DFT results

Crystal  Symmetry  Theory  Result
RuSbO4  P2/c  r2SCAN  net spin moment 0.00 μB per atom
RhPt5Cu2  Pbam  r2SCAN  reflectance (λ = 450 nm) 69 %; reflectance (λ = 550 nm) 74 %; reflectance (λ = 633 nm) 75 %; reflectance (λ = 650 nm) 76 %
Pd4Ga3Ge  R3  r2SCAN  distance between the nearest palladium and germanium atoms 2.53 Å; distance between the nearest palladium and gallium atoms 2.55 Å
Cs3Na2TiP3  Cmce  r2SCAN+rVV10  distance between the nearest titanium and phosphorus atoms 2.40 Å; distance between the nearest sodium and phosphorus atoms 2.84 Å; distance between the nearest cesium and phosphorus atoms 3.50 Å; distance between the nearest cesium and sodium atoms 3.53 Å
BaCo(SeO4)2  R-3  r2SCAN+U  ∂Eg/∂p 1.8 meV/GPa; theoretical hydrostatic deformation potential of the gap (dE_g/dlnV) -0.09 eV; theoretical volume deformation potential of the minimum direct band gap 0.44 eV; volume dependence of the magnetic moment, ∂ln m/∂ln V -0.01; bulk modulus 51.9 GPa
HfPd6Te  P4/mmm  r2SCAN  wavelength at the reflectance minimum 690 nm; R_min at the reflectivity dip 46 %
ordered Hg0.5Zn0.5S  Pnma  r2SCAN+rVV10 shifted to the HSE06 gap  theoretical absorption onset energy minus bandgap 0.25 eV; threshold energy for direct absorption of 10 per micrometer 3.14 eV; direct optical absorption coefficient α at λ = 589 nm 1.4 per μm; ideal solar conversion efficiency of a 0.5 micron thick PV cell without phonon-assisted absorption 18.0 %
Ba7Rh(BO3)6  R-3  r2SCAN  number of electrons in occupied 2p states per O atom 5.1; centroid of the occupied O 2p PDOS (E_VBM = 0) -2.67 eV
(NH4)2BeF4  Pnma  r2SCAN+rVV10  energy separation ΔE to the next valence band 0.00 eV
Rb3AlAs2  Ibam  r2SCAN+rVV10  centroid of the occupied As 4p PDOS (E_VBM = 0) -1.44 eV
Ba3Cu2  P4/mbm  r2SCAN  σ_abs/V for a small spherical nanoparticle in water at λ = 400–700 nm 33 μm²/μm³; σ_abs/V for a small spherical nanoparticle in water at λ = 700–1350 nm 7.2 μm²/μm³
LiLaO2  P2_1/c  HSE06  theoretical Eg 5.19 eV
LuPu2O4  Fd-3m  r2SCAN+U  distance between the nearest lutetium and oxygen atoms 2.11 Å; distance between the nearest plutonium and oxygen atoms 2.45 Å
WNi12Ge3  P4/mmm  r2SCAN  number of electrons in occupied 5d states per W atom 5.0; normalized first moment of the occupied W 5d projected density of states about EF -4.24 eV; number of electrons in occupied 3d states per Ni atom 8.9; normalized first moment of the occupied Ni 3d projected density of states about EF -2.39 eV; number of electrons in occupied 4s states per Ge atom 1.5; normalized first moment of the occupied Ge 4s projected density of states about EF -10.12 eV
O3-type NaCrO2  -  r2SCAN+U  splitting between the top valence band and the next same-spin band 0.06 eV
KTaH2Cl8  P-1  r2SCAN+rVV10  effective hole mass 23° away from the [1−10] direction 4.2 m_0; effective hole mass 12° away from the [110] direction 8.9 m_0; hole effective mass at 19° from the normal to the ab plane 39 m_0